We ran DFT (PBE) on ZrGeO4 [I-4m2] and found that its effective mass of electrons is 0.62 m₀.

We ran DFT (PBE) on Ta2O5 [Cmmm] (+3% uniaxial strain along [100], other dimensions held) (remark: doubtful) and found that its effective mass of electrons is 0.42 m₀.

When InGaAl3P5 [Imm2] ((010) biaxial strain, ε = -1.2%) is calculated with DFT (PBEsol), the effective mass of electrons is 0.37 m₀.

When IF3 [Cmc21] (under +1.5% shear between [001] and [010]) is calculated with rev-vdW-DF2, the effective mass of electrons is 2.96 m₀.

When β-tridymite SiO2 ((10-10) biaxial strain, ε = -0.8%) is calculated with PBE+D3(BJ), the effective mass of electrons is 0.60 m₀. Measurements on SiO2 (amorphous) find an electron mass of 0.5 m_e (film, tunnelling effective mass, thermally grown thin oxide, Fowler-Nordheim tunnelling).

When SrClI [F-43m] is calculated with DFT (PBEsol), the effective mass of electrons is 0.62 m₀.

When In3GaAl2P6 [P3m1] (under +1.12% shear between [11-20] and [0001]) is calculated with DFT-LDA, the effective mass of electrons is 0.13 m₀.

When In3GaSe2S2 [P3m1] is calculated with r2SCAN+rVV10, the effective mass of electrons is 0.14 m₀.

When wurtzite AlAs [P63mc] is calculated with DFT (r2SCAN) (remark: doubtful), the effective mass of electrons is 0.31 m₀. Measurements on AlAs (zincblende, F-43m) find an electron mass of 0.35 m_e (300 K).

We ran DFT-LDA on cubic NaTaO3 [Pm-3m] (under +1.5% shear between [110] and [001]) and found that its effective mass of electrons is 0.38 m₀.

We ran PBE+D3(BJ) on Ga6Se5S [Cm] and found that its effective mass of electrons is 0.12 m₀.

When ordered Hf0.25Zr0.75O2 [P-42m] ((110) biaxial strain, ε = -3%) is calculated with DFT (PBE), the effective mass of electrons is 1.28 m₀.

When SnHfSi2O8 [Cmmm] is calculated with DFT (r2SCAN), the effective mass of electrons is 0.41 m₀.

When SnGeS2Se2 [Pm] is calculated with r2SCAN+D3(BJ), the effective mass of electrons is 0.44 m₀.

When Cs2AgYCl6 [Fm-3m] is calculated with DFT (r2SCAN) (remark: doubtful), the effective mass of electrons is 0.51 m₀.

We ran rSCAN on GaBP2 [P3m1] and found that its effective mass of electrons is 0.32 m₀.

When Se [P3221] is calculated with rev-vdW-DF2, the effective mass of electrons is 0.37 m₀.

We ran DFT (r2SCAN) on GaSc3O6 [R3] ((0001) biaxial strain, ε = +1%) and found that its effective mass of electrons is 1.96 m₀.

When GeSi2O6 [C2] is calculated with SCAN, the effective mass of electrons is 0.53 m₀.

We ran SCAN on Pb2ZrTiO6 [I4mm] (remark: doubtful) and found that its effective mass of electrons is 0.91 m₀.

When Al3V3N8 [Pm] is calculated with rev-vdW-DF2 (remark: doubtful), the effective mass of electrons is 2.41 m₀.

We ran DFT (PBEsol) on Ba3HfSnO7 [I4mm] and found that its effective mass of electrons is 0.51 m₀.

We ran GLLB-SC on GaBN2 [P-62m] (pressure: 2 GPa) and found that its effective mass of electrons is 0.46 m₀.

When Mg5ZnO6 [P31m] (under +0.75% shear between [11-20] and [0001]) is calculated with DFT (PBE), the effective mass of electrons is 0.33 m₀.